{"formula": "ordered Mg₀.₂₅Zn₀.₇₅O(110) slab", "sg": "No. 63", "case": "11.0 Å film", "xc": "vdW-DF2", "remark": "doubtful: it includes the strain energy of another functional's geometry", "surface energy per unit area [J/m2]": 0.97}
{"formula": "Al₄CuRu(100) slab", "sg": "No. 125", "case": "11.9 Å film", "xc": "HSE06", "remark": "doubtful: it includes the strain energy of another functional's geometry", "surface energy per unit area [J/m2]": 1.73}
{"formula": "RhMo₄V₅(110) slab", "sg": "No. 123", "case": "4.3 Å film", "xc": "PBEsol", "surface energy per unit area [J/m2]": 2.88}
{"formula": "Ta8Rh", "sg": "I4/mmm", "case": "(110) surface, 13.6 Å film", "xc": "r²SCAN+SOC", "remark": "doubtful: it includes the strain energy of another functional's geometry", "surface energy per unit area [J/m2]": 2.86}
{"formula": "Ca3Ga2Ge4", "sg": "C2/m", "case": "(010) surface, 6.1 Å film", "xc": "HISS", "remark": "doubtful: it includes the strain energy of another functional's geometry", "surface energy per unit area [J/m2]": 0.89}
{"formula": "ordered Zr₀.₅Ti₀.₅As(112̄0) slab", "sg": "No. 186", "case": "7.4 Å film", "xc": "PBEsol", "surface energy per unit area [J/m2]": 1.59}
{"formula": "GaCuLaCa(110) slab", "sg": "No. 216", "case": "10.2 Å film", "xc": "PBEsol", "surface energy per unit area [J/m2]": 0.83}
{"formula": "stannic oxide(001) slab", "sg": "No. 62", "case": "16.9 Å film", "xc": "r²SCAN+D3(BJ)", "surface energy per unit area [J/m2]": 1.04}
{"formula": "Al₂AuZr₂(100) slab", "sg": "No. 127", "case": "16.4 Å film", "xc": "r²SCAN+SOC", "remark": "doubtful: it includes the strain energy of another functional's geometry", "surface energy per unit area [J/m2]": 1.91}
{"formula": "NbTiGe(101) slab", "sg": "No. 129", "case": "9.7 Å film", "xc": "PET-OMat-S (machine-learned potential)", "surface energy per unit area [J/m2]": 2.21}
{"formula": "Zr3Se2", "sg": "I4/mmm", "case": "(100) surface, 7.3 Å film", "xc": "PET-MAD-S 1.6 (machine-learned potential)", "surface energy per unit area [J/m2]": 1.57}
{"formula": "Zn₂Pt₂Ba(100) slab", "sg": "No. 139", "case": "6.5 Å film", "xc": "HSE06", "remark": "doubtful: it includes the strain energy of another functional's geometry", "surface energy per unit area [J/m2]": 0.89}
{"formula": "Mo₃Nb₂Ta(010) slab", "sg": "No. 35", "case": "11.4 Å film", "xc": "r2SCAN", "surface energy per unit area [J/m2]": 2.67}
{"formula": "FePt2", "sg": "I41/amd", "case": "(001) surface, 5.7 Å film", "xc": "LDA", "remark": "doubtful: it includes the strain energy of another functional's geometry", "surface energy per unit area [J/m2]": 3.13}
{"formula": "Al₃GaInSb₅(112̄0) slab", "sg": "No. 160", "case": "8.8 Å film", "xc": "LDA", "remark": "doubtful: it includes the strain energy of another functional's geometry", "surface energy per unit area [J/m2]": 0.62}
{"formula": "Cu₄Pt₅W(110) slab", "sg": "No. 123", "case": "3.9 Å film", "xc": "HSE06", "remark": "doubtful: it includes the strain energy of another functional's geometry", "surface energy per unit area [J/m2]": 2.10}
{"formula": "Sn₂Ni₂Cu₃Ag(112̄0) slab", "sg": "No. 166", "case": "4.3 Å film", "xc": "PBEsol", "surface energy per unit area [J/m2]": 1.16}
{"formula": "NiAuSnSb", "sg": "P3m1", "case": "(11-20) surface, 6.2 Å film", "xc": "PBEsol", "surface energy per unit area [J/m2]": 0.98}
{"formula": "Ga₂ZnPdSc₄(112̄0) slab", "sg": "No. 166", "case": "4.7 Å film", "xc": "r2SCAN", "surface energy per unit area [J/m2]": 1.34}
{"formula": "Ga₂AuBa(001) slab", "sg": "No. 63", "case": "10.8 Å film", "xc": "WC", "remark": "doubtful: it includes the strain energy of another functional's geometry", "surface energy per unit area [J/m2]": 0.90}
{"formula": "SnSi3CGe3", "sg": "R3m", "case": "(11-20) surface, 5.7 Å film", "xc": "PBEsol", "surface energy per unit area [J/m2]": 1.15}
{"formula": "Mg4RhPd2Au", "sg": "R-3m", "case": "(11-20) surface, 11.1 Å film", "xc": "HSE06", "remark": "doubtful: it includes the strain energy of another functional's geometry", "surface energy per unit area [J/m2]": 1.15}
{"formula": "WUC₂(001) slab", "sg": "No. 62", "case": "16.5 Å film", "xc": "HSE06", "remark": "doubtful: it includes the strain energy of another functional's geometry", "surface energy per unit area [J/m2]": 3.35}
{"formula": "TiZr₂N(101̄0) slab", "sg": "No. 194", "case": "11.0 Å film", "xc": "HISS", "remark": "doubtful: it includes the strain energy of another functional's geometry", "surface energy per unit area [J/m2]": 2.30}
{"formula": "InCuSc(112̄0) slab", "sg": "No. 194", "case": "9.0 Å film", "xc": "HISS", "remark": "doubtful: it includes the strain energy of another functional's geometry", "surface energy per unit area [J/m2]": 1.45}
{"formula": "PdZrSb(001) slab", "sg": "No. 62", "case": "11.9 Å film", "xc": "PBEsol", "surface energy per unit area [J/m2]": 1.65}
{"formula": "Mo₄Nb₅(0001) slab", "sg": "No. 164", "case": "8.3 Å film", "xc": "r2SCAN", "surface energy per unit area [J/m2]": 2.70}
{"formula": "TaNb2As", "sg": "I-4", "case": "(100) surface, 10.3 Å film", "xc": "HSE06", "remark": "doubtful: it includes the strain energy of another functional's geometry", "surface energy per unit area [J/m2]": 2.33}
{"formula": "FeMnBaP₂(100) slab", "sg": "No. 119", "case": "3.8 Å film", "xc": "HSE06", "remark": "doubtful: it includes the strain energy of another functional's geometry", "surface energy per unit area [J/m2]": 0.68}
{"formula": "LaSrO₄(010) slab", "sg": "No. 8", "case": "4.1 Å film", "xc": "HISS", "remark": "doubtful: it includes the strain energy of another functional's geometry", "surface energy per unit area [J/m2]": 0.74}
{"formula": "CuYS₂(100) slab", "sg": "No. 62", "case": "19.9 Å film", "xc": "PET-OMAD-S (machine-learned potential)", "surface energy per unit area [J/m2]": 0.55}
{"formula": "FePdOTe(101) slab", "sg": "No. 129", "case": "7.0 Å film", "xc": "r2SCAN", "remark": "doubtful", "surface energy per unit area [J/m2]": 0.76}